ScTi3Bi2P2 (space group P-3m1) (ordered P3m1 structure with 2% unlike-atom pairs) was studied in LDA (remark: doubtful: it includes the strain energy of another functional's geometry), where its E_rel (reference: P3m1 ordering, 24% unlike pairs) equals -7.895 meV per atom.